{"compound": "scheelite-type strontium molybdate", "space_group": "I4_1/a", "method": "DD-RSH-CAM", "calculated band gap [eV]": 7.0}
{"compound": "cubic NaRbTe", "space_group": "F-43m", "method": "LMBJ", "electron effective mass [electron masses]": 0.40}
{"compound": "orthorhombic ordered AlAs0.4Sb0.6", "space_group": "Imm2", "method": "GGA-PBEsol", "lowest optical phonon at the zone centre (negative if imaginary) [cm⁻¹]": 55.92, "mean lattice thermal conductivity at 300 K [W/(m K)]": 27.19, "mean lattice thermal conductivity at 300 K with a single isotope of each element [W/(m K)]": 27.57}
{"compound": "tetragonal Fe8Mo", "space_group": "I4/mmm", "method": "PET-OMat-S (machine-learned potential)", "bulk modulus [GPa]": 172}
{"compound": "tetragonal La2N", "space_group": "P4/mmm", "method": "GGA-PBEsol", "remark": "without LO-TO splitting", "highest zone-center phonon [cm⁻¹]": 260}
{"compound": "orthorhombic AlAu", "space_group": "Pnma", "method": "r2SCAN-L", "volume [Å³ per atom]": 17}
{"compound": "trigonal AgAl3Ti2", "space_group": "P3m1", "method": "GGA-PBEsol", "elastic constant C33 [GPa]": 232.0, "elastic constant C44 [GPa]": 35.89, "Drude plasma energy (mean over directions) [eV]": 3.996, "Drude plasma energy (in the basal plane) [eV]": 4.381, "Drude plasma energy (along c) [eV]": 3.083, "resistivity times mean free path, ρλ (mean over directions) [10⁻¹⁶ Ω m²]": 12.13}
{"compound": "Sn2Si3", "space_group": "Imm2", "system": "at 3 GPa", "method": "r²SCAN", "volume [Å³ per atom]": 25}